| Formula | Space group | Theory | Result |
|---|---|---|---|
| CsAgPbF6 | P312, #149 | hybrid DFT (HSE06) | calculated smallest direct gap 3.052 eV |
| V8Pd | I4/mmm, #139 | MEAM (force field) | volume 14 Å³/atom |
| Zn2GeSiSb4 | I-4, #82 | PET-OMAD-S+D3(BJ) (machine-learned potential) | energy of formation 0.1 eV/atom |
| PbB2SnO6 | R-3 | DFT (PBEsol) | elastic Debye temperature 407.2 K |